Computed values

At the r2SCAN on r2SCAN+rVV10 geometries level, a vacuum-separated Hf₀.₅Zr₀.₅O₂ (111) slab containing 6 cation planes and constructed from the non-centrosymmetric orthorhombic structure (space group Pca2_1) (polar axis c, Hf and Zr in alternate planes, with 1 × (OH⁻ added on the positive face and H⁺ added on the negative face), doped with 1 La for Hf and 1 interstitial H per 45 Å² cell, dopants in the middle layers) (remark: not checked against measurements; sensitive to the arrangement of H; its sign can depend on which middle layer the dopants took) shows a change on doping in the vacuum-level step (polarization's positive face minus polarization's negative face) of -0.22 eV.
At the PBEsol on HSE06 geometries level, Be on Ga's site next to Ti on Ga's site in β-Ga2O3 in C2/m (charge +1, spin 1/2, on the Ga site with 4 O at a mean 1.84 Å and the Ga site with 6 O at a mean 2.00 Å, about Cs symmetry, nucleus: Ga with 4 O at 1.82 to 1.86 Å, 3.24 Å from the atom with the most spin) shows a quadrupole coupling eQVzz/h of ⁶⁹Ga of -15.4 MHz and a net spin on the atom (in its Voronoi cell) of -0.001 electrons.
At the TASK on r2SCAN geometries level, 4H-SiC (space group P6₃mc) with 0.781% of the C atoms replaced by Sb (3.8×10²⁰ cm⁻³) (periodic array of neutral dopants, site beside 4 Si (hexagonal), at the undoped r2SCAN lattice, site symmetry 3m, no spin-orbit coupling) (remark: the same calculation in HSE06 missed its lab check; another form is close in energy, and other methods may prefer it) shows an optical effective mass (undoped host with as many electrons in rigid bands) of 0.391 m_e and a unscreened plasma energy (undoped host with as many electrons in rigid bands) of 1.15 eV.
According to r²SCAN, an α-In2Se3-type monolayer of In2S2Se (S-In-Se-In-S from the bottom) (in a form with sixfold metals and the middle anion centred (AbCaB), on the polar form's lattice) (remark: not checked against measurements) has an energy relative to the polar form of 15.06 meV per 5-atom cell.
At the LDA level, (Zn, Ta) co-doped rutile TiO₂ with 4 Zn and 8 Ta on Ti sites in 12 formula units (lowest arrangement found, stress-free, space group P42/mnm, the ideal rutile cell's axes a ≤ b, single domain at 0 K and fixed strain) (remark: the same calculation in r2SCAN+rVV10 missed its lab check; undoped rutile TiO2 comes out much too soft) shows a permittivity between fields of ±1 MV/cm (along b) of 36.1, a polarization induced by 1 MV/cm (along b) of 3.10 μC/cm² and an energy density stored at 1 MV/cm (along b) of 1.55 J/cm³.
According to rev-vdW-DF2, gaseous Hf2(C8H14NO2)2(OiPr)6 in the saturated vapor over solid Hf2(C8H14NO2)2(OiPr)6 (C8H14NO2 has SMILES COCCN=C(C)C=C(C)[O-]) (molecular crystal, space group P-1, 1 formula unit per primitive cell, hypothetical packing copied from the Zr analogue) (remark: this method missed its lab check on differences between like compounds; melting and decomposition are ignored; this method overstates metal-organics' vapor pressures, on average over tenfold; this functional's sublimation energies depend on the pseudopotentials) has a mole fraction (at the temperature where the vapor pressure is 1 Torr) of 0.0059.
According to LDA, a bilayer of WSSe (S-W-Se from the bottom) on WSSe (Se-W-S from the bottom) in AbA BcB stacking (under a vertical pressure of 2 GPa, sites lettered from the bottom, anions in capitals) (remark: not checked against measurements) has an interlayer spacing between the facing atomic planes of 2.709 Å, an electrostatic potential step (vacuum above minus below) of -130.1 mV, an interlayer shear mode of rigid layers of 23.8 cm-1, an interlayer breathing mode of rigid layers of 38.9 cm-1, a splitting of the top two valence bands at K of 143 meV and a mean electrostatic potential at the upper layer's atoms minus the lower's of -128.3 mV.
According to TASK on r2SCAN geometries, MgZnO₂ (Pmc21) with 6.25% of the Zn sites occupied by Sb (1.3×10²¹ cm⁻³) (ordered alloy, periodic array of neutral dopants, at the undoped r2SCAN lattice, site symmetry m, no spin-orbit coupling) (remark: the same calculation in HSE06 missed its lab check; another form is close in energy, and other methods may prefer it; dopant states pin the Fermi level, so the carrier count is an estimate) has a calculated change in the band gap on doping (between the host-like band edges) of 0.241 eV.
At the r2SCAN on rescaled PBEsol geometries level, a freestanding nanowire (growth direction [110], diameter 0.99 nm) of cubic nickel (Ni) in No. 225 (18 atoms per repeat) shows a density of states at the Fermi level of 0.896 states/(eV atom).
At the LAK with a full core hole on r2SCAN geometries level, an O atom (neighbours Ga at 1.81 Å (which has 4 O), Zn at 2.00 Å (4 O), In at 2.08 Å (5 O); 2.46 Å from the defect) at an O vacancy (charge +2; the missing O was bonded to 1 In, 1 Ga and 1 Zn; nearest metals In at 2.2 Å, Ga at 2.5 Å, Zn at 2.7 Å, Zn at 2.7 Å and In at 3.5 Å) in amorphous indium gallium zinc oxide with an atomic ratio of In:Ga:Zn = 3:2:1 (remark: such values missed their lab check; a learned potential made the glass) shows a shift of the onset of the O K-edge absorption (relative to the same atom without the defect) of 0.34 eV and a shift of the centroid of the O K-edge absorption (relative to the same atom without the defect) of -0.17 eV.
According to GGA-PBEsol, the band of the Si-O stretch of O bonded to Hf and Si (one mode per cell) at the reacting site before the step O-H* + (O)2Hf(NEtMe)2* → (O)3Hf(NEtMe)* + HNEtMe (earlier: Hf(NEtMe)4 binds at O-H and loses NEtMe as HNEtMe, then the grafted group loses NEtMe as HNEtMe to another O-H) on amorphous SiO₂ with a surface OH density of 4.1 nm⁻² (1.5 nm² cell) (remark: not checked against measurements; one small patch, and a learned potential made the glass) has an infrared intensity (per cell, field normal to the surface) of 4.3 km/mol.
According to r2SCAN+rVV10, Hf(NMe2)4 adsorbed on AlN(10-10), with one F on each top Al and one H on each top N (coverage 1.08 per nm², intact) has a shortest bond from adsorbate Hf to surface F of 2.29 Å, a shortest bond from adsorbate N to surface Al of 2.16 Å, a shortest hydrogen bond (N-H···N, from the surface's H to the acceptor) of 2.10 Å, a largest change in Hf-N bond length on adsorption of 0.239 Å, a largest change in C-N bond length on adsorption of 0.036 Å and a largest change in C-H bond length on adsorption of -0.010 Å.
At the TASK level, interstitial H near the interface of HfO2/SiO2 on Si0.75Ge0.25(001) strained to Si (0.6 Å into the Si0.75Ge0.25 from interface 1, the upper (001) face of Si0.75Ge0.25 against SiO2, bonded to 2 Si at charge +1, bonded to 1 Si at charge -1) (remark: one site in one model; a metastable level in HSE06; the same calculation in HSE06 missed its lab check) shows a transition level above valence band of Si0.75Ge0.25 (+1/0) of 0.53 eV.
According to DD-RSH-CAM, the O interstitial in cubic ordered Mg₀.₇₅Cd₀.₂₅Te in No. 215 (an ordered alloy) (remark: a lower state may be missing; this method missed its lab check on levels) has a zero phonon line (electron capture at charge +1) of 2.93 eV, a relaxation energy (electron capture at charge +1) of 0.50 eV, a mean phonon energy (electron capture at charge +1) of 41 meV, a classical barrier to nonradiative capture (electron capture at charge +1) of 2.95 eV, an emission peak if radiative (electron capture at charge +1) of 2.43 eV and an emission width at 300 K (electron capture at charge +1) of 0.42 eV.
At the r2SCAN+rVV10 level, the etch step *WBr4 + *Br → WBr5(g) (the W is an adatom, and takes Br from the terrace) on W(110) with 3.5×10¹⁴ Br/cm² on its terrace (1.13 nm² cell) (remark: a structure isn't fully relaxed; other bonds change too; the saddle may be that of another motion) shows a zero-point correction to the activation barrier of 0.00 eV.
According to r2SCAN+rVV10, the reaction CoCl2(PMe3)2* + 2 H* (on O) → Co vacancy holding 2 H + CoCl2(PMe3)2(g) at a top Co atom (originally bonded to 5 O) on clean CoO(100) (1.42 nm² cell) (remark: not checked against measurements; a structure isn't fully relaxed; another spin state is close in energy) has a desorption energy of the etch product of 2.51 eV.